First-principles data

r²SCAN run on Cu substituting for Co at the coincidence interface of B20 CoSi(001) with Ti-terminated TiN(111), substituting for Co 1.9 Å from the interface plane, one solute atom per 1.15 nm², matched at 6:15 surface cells, rotated by 0°, TiN strained by 1.5% and -2.4% (remark: not checked against measurements; an idealized interface, with no sites tried inside the TiN; the host has moments that may be an artifact; the interface was relaxed in a higher electronic state) finished: E_seg relative to a substitutional site in bulk CoSi (negative if bound) = -0.38 eV
CCSD(T)//ωB97X-D3(BJ) run on electron-induced dipolar dissociation of gaseous GeOF into F⁻ and GeO⁺ (remark: not checked against measurements) finished: thermodynamic threshold energy at 0 K = 10.19 eV
PBEsol run on Ce-doped polar orthorhombic Hf0.5Zr0.5O2 (Pca2₁) with Ce on 6.25% of cation sites, single-domain (111) epitaxial film at -3% in-plane biaxial strain, single Hf15Zr15Ce2O64 SQS, 1 ∥ long axis, 3 ∥ polarization defined relative to the fluorite phase (remark: not checked against measurements) finished: elastic tensor component C44 = 82 GPa, elastic tensor component C55 = 89 GPa, elastic tensor component C66 = 127 GPa
r2SCAN+rVV10 run on bare Ir(111), surface Ir atom (bonded to 9 Ir, and to N of the adsorbate; 0.1 Å above the adsorbate-free surface's top heavy atom; one of 2 alike) beside reacted SiH(NMe2)3 (split into C6H18N3Si (on Ir) and H (on Ir)), coverage 0.98 per nm² (remark: other products may be lower) finished: shortest Ir–Ir bond length = 2.68 angstrom, maximum bond distance r_max(Ir–Ir) = 2.83 angstrom, Ir–N bond length to the adsorbate = 2.22 angstrom
LAK on r2SCAN geometries run on InGaZnO4 (amorphous), O atom (bonded to 3 In and 1 Zn; to 2 In, 1 Ga and 1 Zn without the defect; 2.05 Å from the defect) at an O vacancy (charge +2; the missing O was bonded to 3 In; nearest metals In at 2.1 Å, In at 2.2 Å, In at 2.2 Å, Zn at 3.0 Å and In at 3.2 Å) (remark: such values missed their lab check; a learned potential made the glass) finished: C_Q (e²qQ/h) of ¹⁷O = 2.46 MHz
r2SCAN+rVV10 run on initially unpassivated NiAl(110) with oxygen adsorbed to an areal density of 13.0 atoms/nm², reaction H2O(g) → O(surface) + H2(g), 0.92 nm² surface cell (remark: this method missed its lab check; a rebuilt layer, which a real surface needn't reach; r2SCAN+rVV10's magnetism here may be an artefact) finished: integral reaction energy at this coverage, averaged from zero coverage = -1.55 eV
r2SCAN + SOC run on CaAl2Ge2 in P-3m1, r2SCAN structure (remark: its Fermi surface is small, so slight doping could change this greatly) finished: ballistic conductance per unit area across the (0001) plane = 0.0241 ×10¹⁵ S/m², ballistic conductance per unit area across the (10-10) plane = 0.0414 ×10¹⁵ S/m², ballistic conductance per unit area across the (11-20) plane = 0.0416 ×10¹⁵ S/m², ballistic conductance per unit area across the (10-11) plane = 0.0392 ×10¹⁵ S/m²
RPBE run on single copper adatom on one pseudomorphic layer of Cu on Ru(0001) (remark: not checked against measurements; the added element's arrangement is assumed) finished: hopping barrier along the easiest diffusion direction = 0.080 eV
HSE06 at r2SCAN's lattice run on CaF2 in #225, H_i-O_F complex, defect charge 0, point group C3v finished: H–O bond length at the defect = 0.958 angstrom, H···F distance from the defect H atom to the nearest acceptor it points toward = 2.308 angstrom
PBEsol run on isolated Si adatom on Ti(0001) (remark: the same calculation in r2SCAN+rVV10 missed its lab check on barriers; the search for paths was incomplete; a saddle lies slightly off the traced path; the program warned about an electronic state) finished: hopping barrier along the easiest diffusion direction = 0.086 eV, activation barrier for atomic exchange between the adatom and the surface layer = 0.486 eV
r2SCAN+rVV10 run on hydrogenated amorphous carbon (a-C:H, 36 at.% H, C96H54 cell), one He atom, at rest in the lowest-energy site of one cell, centered 2.65 Å from the nearest atom of the pristine glass, shortest contact He–H 2.65 Å (remark: the glass is a bond-switching model) finished: largest harmonic wavenumber of the guest species with the host immobilized = 120 cm⁻¹, 2nd highest harmonic frequency from the guest-only partial Hessian = 60 cm⁻¹
rev-vdW-DF2 run on W_Si point defect in suspended monolayer WSi2N4 (remark: such values missed their lab check) finished: charge-state transition level (+1/0) referenced to the VBM = 0.28 eV, charge-state transition level (+1/0) under the CBM = 1.80 eV, defect level ε(+1/0) with respect to the vacuum level = -5.06 eV, charge-state transition level (0/-1) referenced to the VBM = 1.83 eV, charge-state transition level (0/-1) under the CBM = 0.25 eV, defect level ε(0/-1) with respect to the vacuum level = -3.51 eV
PBEsol run on perovskite SrTiO3 with 1 Zr for Ti in 4 formula units, (110) film at -2% biaxial strain, space group P1, pseudocubic axes a ≤ b (remark: not checked against measurements; for one orientation of the dopants; the cell is polar, so this may be a frozen ferroelectric's response; omits the quantum motion that keeps real SrTiO3 non-polar; includes local shifts around the defects) finished: ionic polarization calculated from formal charges = 10.4 μC cm⁻²
r2SCAN+rVV10 run on H/Si(001)-(2×1), H-covered everywhere but the reaction site, reaction SiH3Cl(g) → SiH2Cl* + H* (dissociative adsorption) at the two atoms of one dimer (bare Si and bare Si), 2.36 nm² surface cell finished: transition-state interatomic distance of the Si–Si bond made in the reaction = 2.78 angstrom, d(H–Si) at the TS (bond formed) = 1.65 angstrom, d(Si–H) at the TS (bond cleaved) = 1.63 angstrom, lower bound on the TS imaginary frequency = 56 cm⁻¹
HSE06 on r2SCAN geometries run on amorphous In-Zn mixed oxide with a molar In-to-Zn ratio of 1:3, O atom (bonded to 1 In and 3 Zn at 1.96 to 2.07 Å), quenched structure 4, no defects (remark: such values missed their lab check; a learned potential made the glass) finished: C_Q (e²qQ/h) of ¹⁷O = 2.54 MHz
r²SCAN run on P42/nmc tetragonal ZrO2, Ba on 3.12% of cation sites, compensating O vacancies on 1.56% of O sites, polar-phase (001) in-plane lattice, ε∥ = -2%, this phase in its lowest-energy epitaxial orientation, single quasirandom Zr31BaO63 supercell (remark: the same calculation in r2SCAN+rVV10 missed its lab check) finished: relative energy (polar Pca2_1 film = 0) = 29.0 meV per formula unit